Calculated properties

crystal & symmetry & case & method & remark & result \\
\hline
Fe₂Sb₂O₇ & C2/m, monoclinic & - & PBEsol & not the ground state & density of electronic states g(E) within roughly 0.4 eV on either side of the Fermi level 0.486 states/eV per atom; spin polarisation near the Fermi level -86.88 %; largest local magnetic moment (spin contribution) 3.562 Bohr magnetons \\
CaZrNb2B8 & Immm & - & LDA & - & density of electronic states g(E) within roughly 0.4 eV on either side of the Fermi level 0.161 states/eV per atom \\
Nb5Ge & P2/m & - & vdW-DF-cx & - & density of electronic states g(E) within roughly 0.4 eV on either side of the Fermi level 0.862 states/eV per atom \\
Ba4ZnCd & P2/m & - & r2SCAN+D3(BJ) & - & density of electronic states g(E) within roughly 0.4 eV on either side of the Fermi level 0.934 states/eV per atom \\
ZrCrAs₂ & P3̄m1, trigonal & - & optPBE-vdW & - & density of electronic states g(E) within roughly 0.4 eV on either side of the Fermi level 0.516 states/eV per atom; largest local magnetic moment (spin contribution) 2.767 Bohr magnetons \\
Pd9Mg2Zn & P-3m1 & - & r2SCAN-L & - & density of electronic states g(E) within roughly 0.4 eV on either side of the Fermi level 0.850 states/eV per atom; mixing energy relative to Pd₃Zn and Pd₃Mg in the Pm3̄m structure 1.470 meV per atom \\
Pt₃Ni₂Co₄ & C2/m, monoclinic & - & SOGGA11 & - & density of electronic states g(E) within roughly 0.4 eV on either side of the Fermi level 1.217 states/eV per atom; spin polarisation near the Fermi level -62.72 %; largest local magnetic moment (spin contribution) 1.840 Bohr magnetons; mixing energy relative to Ni₂Pt and Co₂Pt in the P3̄m1 structure -4.538 meV per atom \\
Ir6Zn3ZrAl2 & Immm & - & HSE06 & - & density of electronic states g(E) within roughly 0.4 eV on either side of the Fermi level 0.176 states/eV per atom \\
V2TiReS8 & Pmm2 & - & HSE06+D3(BJ) & - & density of electronic states g(E) within roughly 0.4 eV on either side of the Fermi level 0.088 states/eV per atom; spin polarisation near the Fermi level 42.67 %; largest local magnetic moment (spin contribution) 0.930 Bohr magnetons \\
Y2ScRh3Ni3In3 & Imm2 & +0.5% biaxial strain in the (010) plane & HSE12s & - & density of electronic states g(E) within roughly 0.4 eV on either side of the Fermi level 0.446 states/eV per atom; elastic strain energy 0.667 meV per atom; mean in-plane stress (negative in compression) 1.171 GPa \\
ScMnFeCo3 & R3m & - & r2SCAN+rVV10 & - & density of electronic states g(E) within roughly 0.4 eV on either side of the Fermi level 0.650 states/eV per atom; spin polarisation near the Fermi level -58.27 %; largest local magnetic moment (spin contribution) 3.826 Bohr magnetons; mixing energy relative to ScMnFe₄ and ScMnCo₄ in the F4̄3m structure -53.29 meV per atom \\
Si₆GeCSn₄ & C2, monoclinic & - & r2SCAN & - & density of electronic states g(E) within roughly 0.4 eV on either side of the Fermi level 0.101 states/eV per atom \\
PtMo₃NbTa₃ & Pmmm, orthorhombic & - & LDA & - & density of electronic states g(E) within roughly 0.4 eV on either side of the Fermi level 0.666 states/eV per atom \\
Zr₃B₄ & Immm, orthorhombic & - & r2SCAN+rVV10 & - & density of electronic states g(E) within roughly 0.4 eV on either side of the Fermi level 0.419 states/eV per atom \\
GaRh₂Si₂ & C2/m, monoclinic & - & MGGAC & - & density of electronic states g(E) within roughly 0.4 eV on either side of the Fermi level 0.245 states/eV per atom \\
Bi₂FeBa₃O₉ & P3̄m1, trigonal & at 1.5 GPa & r2SCAN & - & density of electronic states g(E) within roughly 0.4 eV on either side of the Fermi level 0.081 states/eV per atom; spin polarisation near the Fermi level -22.47 %; largest local magnetic moment (spin contribution) 3.863 Bohr magnetons \\
Nb2Rh4ZnHg & Cmmm & - & HSE06 & - & density of electronic states g(E) within roughly 0.4 eV on either side of the Fermi level 0.318 states/eV per atom; maximum zone-centre vibrational frequency of the computational cell 234.9 cm⁻¹ \\
InAl₅As₆ & P3̄1m, trigonal & ε = -3% along [11̄00], all other strain components zero & r2SCAN & - & density of electronic states g(E) within roughly 0.4 eV on either side of the Fermi level 0.252 states/eV per atom; elastic strain energy 7.945 meV per atom; uniaxial stress (tension positive) -4.528 GPa \\
Pt₂Rh₃Ca₂B₄ & Fmmm, orthorhombic & lattice parameters set to Ca₂Rh₃Co₂B₄ values & PBEsol & - & density of electronic states g(E) within roughly 0.4 eV on either side of the Fermi level 0.252 states/eV per atom \\
Hf2ZnN & C2/m & - & PBEsol & - & density of electronic states g(E) within roughly 0.4 eV on either side of the Fermi level 0.416 states/eV per atom \\
HfTaNb7 & Cm & - & rev-vdW-DF2 & - & density of electronic states g(E) within roughly 0.4 eV on either side of the Fermi level 1.393 states/eV per atom \\
Al₄Cu₄Mo₃V & I4mm, tetragonal & - & PBEsol & - & density of electronic states g(E) within roughly 0.4 eV on either side of the Fermi level 0.477 states/eV per atom \\
Zn₂PdTa₃ & P4/mmm, tetragonal & - & PBEsol & - & density of electronic states g(E) within roughly 0.4 eV on either side of the Fermi level 0.841 states/eV per atom; maximum zone-centre vibrational frequency of the computational cell 216.0 cm⁻¹ \\
Bi₃Y₃La₃Te₂Se & Cm, monoclinic & at 3 GPa & PBEsol & - & density of electronic states g(E) within roughly 0.4 eV on either side of the Fermi level 0.453 states/eV per atom \\
AlWSe₃S & Amm2, orthorhombic & - & r2SCAN & doubtful: the cells may differ in a second way, such as a distortion that only some of them made, so their differences needn't come from the stated change & density of electronic states g(E) within roughly 0.4 eV on either side of the Fermi level 0.340 states/eV per atom \\
Ga₃RuCa₂ & R3̄m, rhombohedral & - & SOGGA & - & density of electronic states g(E) within roughly 0.4 eV on either side of the Fermi level 0.596 states/eV per atom \\
FeB₄ & Pnnm, orthorhombic & - & LDA & - & density of electronic states g(E) within roughly 0.4 eV on either side of the Fermi level 0.370 states/eV per atom \\
LuSiS & P4/nmm, tetragonal & - & PBEsol & - & density of electronic states g(E) within roughly 0.4 eV on either side of the Fermi level 0.285 states/eV per atom; maximum zone-centre vibrational frequency of the computational cell 332.7 cm⁻¹ \\
Hf3Zr3AuSn & R3 & - & optB88-vdW & - & density of electronic states g(E) within roughly 0.4 eV on either side of the Fermi level 0.843 states/eV per atom \\
ordered NiAl₀.₇₅In₁.₂₅ & P4̄3m, cubic & - & HISS & doubtful & density of electronic states g(E) within roughly 0.4 eV on either side of the Fermi level 0.299 states/eV per atom \\
PtLaSi & Fdd2, orthorhombic & - & HSE06 & - & density of electronic states g(E) within roughly 0.4 eV on either side of the Fermi level 0.505 states/eV per atom; maximum zone-centre vibrational frequency of the computational cell 329.1 cm⁻¹ \\
PtMo₃Se₈ & R3̄, rhombohedral & - & r2SCAN & - & density of electronic states g(E) within roughly 0.4 eV on either side of the Fermi level 0.272 states/eV per atom; spin polarisation near the Fermi level -53.63 %; largest local magnetic moment (spin contribution) 1.587 Bohr magnetons \\